hybrid DFT (HSE06) predicts that B on Ga's site next to Ca on Ga's site in wurtzite GaN [P63mc] (in its lowest form at each charge) (remark: not checked against measurements) has a minimum eigenvalue of the elastic dipole tensor P(q = -1), electron chemical potential at the VBM (positive for a defect that expands the host) of -3.0 eV, an intermediate principal value of the elastic dipole tensor (positive = expansive) for charge state -1, Fermi level at the VBM of -1.9 eV and a largest principal value of the elastic dipole tensor in charge state -1 with the Fermi level at the VBM (positive for lattice expansion) of 13.0 eV.
LAK on r²SCAN geometries gives an In atom (bonded to 6 O; 2.95 Å from the defect) at interstitial H (charge +1; as a hydroxyl; nearest metals Ga at 2.4 Å, In at 2.6 Å, In at 2.7 Å, In at 2.9 Å and Ga at 3.1 Å) in amorphous oxide of In and Ga in the atomic ratio 1:2 (remark: such values missed their lab check, which had only other elements; a learned potential made the glass; the sign means little, as η is near 1) a ¹¹⁵In quadrupolar coupling constant C_Q of -146 MHz.
rev-vdW-DF2 gives cyclo[C(O)CCH₂CHCHCCHCH]* on Rh(100) (remark: this method missed its lab check) a formation energy (gas-phase references: H₂O, CH₄, H₂) of 7.67 eV.
DFT (PBEsol) gives AlN constrained to the flat-layered hexagonal structure with Y (8.33% of total cations) progressively filling consecutive cation layers stacked along [0001] (relaxed lattice, Al₄₄Y₄N₄₈ simulation cell) (remark: not checked against measurements) an energy relative to the wurtzite-type (B4) structure of 183.4 meV per formula unit.
LC-ωPBE-D3(BJ)/SMD//B3LYP-D4 predicts that Si-C scission of SiF₃-C₆H₅ by F⁻ in water, modelling a low-k film before or after plasma exposure (3 additional explicit water molecules, 1 M etchant, associative mechanism) (remark: this method missed its lab check) has a Gibbs energy of activation at 25 °C taken as the largest increase from the reactants or any preceding minimum of 119.4 kJ mol⁻¹ and a base-10 logarithm of the per-bond Eyring rate in s⁻¹ at 25 °C and an etchant concentration of 1 mol L⁻¹ of -8.1.
DFT (r2SCAN) predicts that the point defect Se(As) in ZB GaAs (lowest-energy configuration for each charge state) has a relaxation volume for q = +1, EF at the VBM of 4.4 Å^3, a relaxation volume in charge state +1 with the Fermi level at the conduction band minimum of 22.1 Å^3, a slope of defect formation energy vs. (001) biaxial tensile strain, charge state +1, Fermi level at VBM of -23 meV/% and a rate of change of formation energy with axial tensile strain, stress applied along [110] only, charge +1, electron chemical potential at the valence band maximum of -11 meV/%.
r²SCAN-D4/SMD//B3LYP-D4 gives the aqueous cleavage of the Si-O bond of Si-OH at a corner of the cage Si4O6, whose other corners bear H (a cluster model of SiO2) by F⁻ (3 additional explicit water molecules, 1 M etchant, associative mechanism) (remark: this method missed its lab check) a relative Gibbs energy of the intermediate adduct (25 °C, separated reactants taken as zero) of -4.8 kJ mol⁻¹, a Gibbs free energy ΔG at 25 °C of the second transition state, in which the Si–O bond breaks and H is transferred, referenced to infinitely separated reactants of 100.3 kJ mol⁻¹ and a ΔGPC relative to isolated reactants (T = 25 °C) of 97.1 kJ mol⁻¹.
PBE0-D3(BJ)//ωB97X-D3(BJ) predicts that the gas-phase dissociative electron attachment e⁻ + V(OH)(OEt)3 → V(OH)(OEt)2⁻ + OEt (remark: not checked against measurements; a structure keeps a stray imaginary mode) has a thermochemical onset at 0 K of 2.52 eV.
RPBE//rev-vdW-DF2 predicts that the reaction iPr-dad* → CH3CH(CH3)NCHCNCH(CH3)CH3* + H* on Co/Si-terminated CoSi2(110) (iPr-dad: 1,4-diisopropyl-1,4-diazabutadiene) has a transition-state energy relative to the adsorbed reactant of 0.58 eV and a TS energy vs. gas-phase reactant of 0.23 eV.
r²SCAN+rVV10 predicts that polar orthorhombic (Pca21) HfO2 with La on 12.5% of the cation sites and compensating vacancies on 3.12% of the O sites ((001) film at 0% biaxial strain, one quasi-random Hf28La4O62 cell, lowest unconstrained path found for polarization reversal in 32 formula units) (remark: not checked against measurements) has a transition-state energy for polarization switching, relative to the initial polar state of 81.3 meV per formula unit.
PBEsol on HSE06 geometries gives Al(C)–O(C) in C [Fd-3m] (defect charge -2, electron spin 1/2, point symmetry ~C1) a N↑ − N↓ summed over all Al atoms of 0.01 electrons, a N↑ − N↓ summed over all C atoms of 0.87 electrons and a N↑ − N↓ summed over all O atoms of 0.12 electrons.
DD-PBE0 on HSE06 geometries gives the point defect Nb(Si) in beta-Si₃N₄ [P6₃/m] (charge -1, spin 1, about Cs symmetry, nucleus: N with 2 Si at 1.66 to 1.67 Å and 1 Nb at 2.02 Å, 2.02 Å from the atom with the most spin, mean of 2 alike) an isotropic ¹⁴N hfcc of -2.03 MHz, a ¹⁴N anisotropic hyperfine constant b (A∥ = a + 2b) of 1.23 MHz, a ¹⁴N NQCC of 1.32 MHz and a spin density integrated over the atom's Voronoi cell of 0.089 electrons.
rev-vdW-DF2 with spin-orbit coupling predicts that a 6-layer stack of MoS2 in AbA BcB CaC BcB CaC BcB stacking (sites lettered from the bottom, anions in capitals) (remark: not checked against measurements) has a mean on-site electrostatic potential of layer 2 with respect to that of layer 1 (layers labeled from the bottom) of -53.1 mV, a mean on-site electrostatic potential of layer 3 with respect to that of layer 2 (layers labeled from the bottom) of -61.5 mV, a mean on-site electrostatic potential of layer 4 with respect to that of layer 3 (layers labeled from the bottom) of 60.4 mV, a mean on-site electrostatic potential of layer 5 with respect to that of layer 4 (layers labeled from the bottom) of -60.4 mV and a mean on-site electrostatic potential of layer 6 with respect to that of layer 5 (layers labeled from the bottom) of 51.3 mV.
CCSD(T)//ωB97X-D3(BJ) predicts that the bimolecular gas-phase exchange HfCl₄ + BBr₃ → HfBrCl₃ + BBr₂Cl (remark: not checked against measurements; its basis overbinds saddles with such heavy atoms, so the barrier is probably too low) has a ΔHTS (298 K, singlet, step 1 of 2, vs. separated reactants) of 7.8 kJ mol⁻¹.
hybrid DFT (HSE06) predicts that Sc on Hf's site next to Sn on Hf's site in monoclinic HfO2 [P21/c] (charge 0, spin 1/2, about C1 symmetry, nucleus: Sc with 7 O at 2.05 to 2.34 Å, part of the defect, 2.19 Å from the atom with the most spin) (remark: transition-metal guests' couplings missed their lab check) has a ⁴⁵Sc isotropic hfc constant of -12.2 MHz and a ⁴⁵Sc dipolar hyperfine coupling constant T (A∥ = a_iso + 2T) of -0.30 MHz.
DFT (r2SCAN) predicts that an O atom (bonded to 3 In and 1 Zn; 2.52 Å from the defect) at an O vacancy holding one H (charge +1; as H on metal; the missing O was bonded to 3 In and 1 Zn; nearest metals In at 2.0 Å, Zn at 2.2 Å, In at 2.2 Å, In at 2.7 Å and Zn at 3.3 Å) in amorphous oxide of In and Zn in the atomic ratio 2:1 (remark: not checked against measurements; a learned potential made the glass; without the cell's charged background, about 0.2 eV higher per unit of positive charge; with the core hole its sign may differ) has an O 1s BE shift (initial state only) vs. mean O BE of the defect-free film of -0.14 eV and an O 1s binding energy shift in the initial-state approximation, relative to the same atom without the defect of 0.17 eV.
r²SCAN+rVV10//rev-vdW-DF2 predicts that BH₃* dissociation to BH₂* + H* on I/Mo(110) with 6.2 I atoms/nm² (slab cell with a surface area of 1.12 nm²) (remark: the same calculation in rev-vdW-DF2 missed its lab check on clean surfaces' barriers) has a transition-state energy relative to the adsorbed reactant of 0.08 eV, an activation energy of the reverse reaction from the separately adsorbed products of 0.53 eV and a change in transition-state energy from the clean surface, with both energies relative to the gas of 0.78 eV.
optB88-vdW on rev-vdW-DF2 geometries predicts that an ordered monolayer of the carboxylic acid C12H24O3 (R-COOH → RCOO* + ½ H2, R = 11-hydroxyundecyl) on bare Ni(111) surface (coverage 3.85 molecules nm⁻², 1 per surface cell) (remark: not checked against measurements) has a grafting energy per molecule from the vapour onto the ungrafted surface (favourable when negative) of -2.31 eV.
ωB97M-V/SMD//B3LYP-D4 gives the third transition state along the aqueous fluorine anion (F⁻) etching pathway of SiO₂, modeled as Si-O bond cleavage in the Si(OH)F₂-OSiH₃ cluster (4 further explicit waters, etchant at 1 mol/L, associative path; at this point: 2 H transfers) a WBI(Si–O_leaving) of 0.50, an IAO atomic charge at the Si centre of 1.92 e and an IAO charge on the leaving O of -1.00 e.
r²SCAN ΔSCF on r²SCAN+rVV10 geometries predicts that an Al atom (in C3H8AlO2; bonded to 2 O, and to 2 O of the surface) of the adsorbed product of the step O-AlMe(OiPr)* + H2O → O-Al(OH)(OiPr)* + CH4 (earlier: AlMe2(OiPr) monomer binds at O-H and loses Me as CH4) on hydroxyl-covered hexagonal La₂O₃(0001) bearing 10.0 OH groups per square nanometer (adsorbed at a surface density of 0.83 × 10¹⁴ per cm²) (remark: not checked against measurements; one of several forms of this termination; the surface is metastable, as it has a lower form; the product may have lower forms) has an initial-state part of the Al 2p3/2 shift (relative to Al bonded to O and 2 C in gaseous AlMe2(OiPr)) of -1.22 eV.
RPBE gives Co at the Σ3 (112)[1-10] symmetric tilt grain boundary in fcc Ir (1.38 solute atoms per nm²) (remark: the same calculation in r2SCAN missed its lab check) a segregation energy at the most stable site, relative to the most stable site in bulk Ir (negative = bound) of -0.10 eV.
optB88-vdW on rev-vdW-DF2 geometries predicts that an ordered monolayer of the thiol C18H38S (R-SH → RS* + H*, R = octadecyl, H* on a surface anion) on bare α-Al2O3(1-102) (4.11 molecules per nm², 1 per cell) (remark: this kind of calculation missed its lab check; such changes were mostly too negative) has a coating-induced work function change Δφ from the vacuum level shift under flat-band conditions of 0.23 eV.
harmonic transition-state theory on RPBE//rev-vdW-DF2 gives the reaction SiH4* → SiH3* + H* on Si-terminated tetragonal WSi2(112) precovered with 14.5 Si per nm² (1.24 nm² cell) (remark: the surface itself rearranges; the layer rearranges into a lower form than its reference; an adsorbed state may be short-lived; the search may have missed a lower arrangement of the layer) a log10 kf(200 °C) in s⁻¹ of 5.8, a log10 kf(300 °C) in s⁻¹ of 6.7 and a log10 kf(400 °C) in s⁻¹ of 7.3.
r²SCAN-D4//ωB97X-D3(BJ) gives the gas-phase silylation Ti(CH3)2Cp2 + Si2H6 → Ti(SiH3)(CH3)Cp2 + SiH3CH3 (remark: not checked against measurements; part of the path wasn't followed, so the barrier may be higher) an activation enthalpy at 298 K relative to the separated reactants on the singlet surface of 183.2 kJ mol⁻¹.
RPBE//r²SCAN+rVV10 predicts that the reaction SiH2Cl2 → SiH2Cl* + Cl* (dissociative adsorption) on bare Pt(111) (1.07 nm² cell) (remark: not checked against measurements; its electronic state is in doubt) has a reaction energy relative to the separated reactants of 0.18 eV.
hybrid DFT (HSE06) predicts that the point defect Sr(Hf) in ordered Hf₀.₅Zr₀.₅O₂ [Pc] (M_tot = 1 μ_B at q = +1, M_tot = 0 μ_B at q = 0) (remark: the same atoms are lower as another defect; from an extrapolated curve; such barriers missed their lab check, and real ones can be far lower) has an electron capture barrier from Marcus theory (initial charge state +1) of 2.44 eV.
r²SCAN with semicore states gives an O atom (bonded to 2 Ga and 1 Zn at 1.85 to 1.99 Å) in amorphous In-Ga-Zn oxide (In:Ga:Zn = 1:4:1) (defect-free, quenched sample 8) (remark: such values missed their lab check; a learned potential made the glass) a ¹⁷O quadrupole coupling C_Q (eQV_zz/h) of 5.62 MHz.
DFT (r2SCAN) predicts that the 12 O atoms (those within 4 Å of the defect) at an O vacancy (charge +2; the missing O was bonded to 4 Zn; nearest metals Zn at 2.1 Å, Zn at 2.6 Å, Zn at 2.7 Å, Zn at 2.8 Å and Zn at 3.4 Å) in amorphous Ga-Zn oxide (Ga:Zn = 1:5) (remark: not checked against measurements; a learned potential made the glass; without the cell's charged background, about 0.2 eV higher per unit of positive charge) has a mean initial-state ΔEB(O 1s) relative to the same atoms with no defect of 0.23 eV.
PBEsol on r²SCAN geometries gives substitutional Li on the W site in amorphous W₃₆Si₁₄N₅₀ (avg. over sites) (remark: not checked against measurements; a learned potential made the glass; the glass settled further at some sites; sites were chosen for an easy hop of the host's atom) an energy barrier for hopping into an adjacent W vacancy of 0.36 eV.
r²SCAN+rVV10 predicts that the reaction Sr-O + HCl → Sr-Cl + H-O of one molecule with one Sr-O bond in SrTiO₃ in the amorphous state (one representative site: d(Sr–O) = 2.48 Å, attacked Sr neighbors 6 O, leaving O neighbors 1 Ti + 3 Sr, ∠Sr–O–X = 99°, 110°, 149° from this bond) (remark: this method missed its lab check on reaction energies; a learned potential made the glass; other bonds change too; the search is unsure in glasses with a metal; the molecule falls apart with no barrier; the attacked bond doesn't fully break) has a ΔG_rxn (25 °C, each gas at 1 bar) of 0.22 eV, a ΔG_rxn (400 °C, each gas at 1 bar) of 0.80 eV and a ΔG_rxn (900 °C, each gas at 1 bar) of 1.54 eV.
ωB97M-V/SMD//B3LYP-D4 gives the aqueous cleavage of the Si-Si bond of SiH(SiH3)2-SiH3 (a cluster model of silicon) by HF2⁻ (6 further explicit waters, etchant at 1 mol/L, associative path) (remark: this method missed its lab check) a ΔG of the reactant complex vs. separated reactants (25 °C) of 32.3 kJ mol⁻¹, a first transition-state free energy referenced to the reactants at infinite separation (silicon–fluorine bond formation, 25 °C) of 82.9 kJ mol⁻¹, a Gibbs free energy of the first intermediate (adduct) relative to the separated reactants at 25 °C of 71.6 kJ mol⁻¹, a G(INT2) − G(separated reactants) at 25 °C (bond broken, new group on the center) of 111.7 kJ mol⁻¹, a Gibbs energy ΔG of transition state 3 (involving 2 hydrogen transfers) at 25 °C referenced to the reactants at infinite separation of 121.9 kJ mol⁻¹ and a ΔGPC relative to isolated reactants (T = 25 °C) of -46.9 kJ mol⁻¹.
hybrid DFT (HSE06) gives In(Si)–Crᵢ in diamond cubic Si [Fd-3m] (charge 0, spin 5/2, about C3v symmetry, nucleus: Si with 4 Si at 2.32 to 2.42 Å and 1 Cr at 2.50 Å, 2.5 Å from the atom with the most spin, mean of 3 alike) a spin density integrated over the atom's Voronoi cell of 0.087 electrons, a spin-up minus spin-down s occupation in the atom's PAW sphere of -0.005 electrons, a p-orbital spin population in the atom's PAW sphere of 0.014 electrons and a d-orbital spin population in the atom's PAW sphere of 0.010 electrons.